First-principles data

Compound	Space group	System	Method	Electron affinity [eV]
orthorhombic AgTlTe(010) slab	Pnma, orthorhombic	4.8 Å slab	r²SCAN	3.2
HfSnO4	Cmmm	(010) surface, 13.8 Å film	HSE	5.2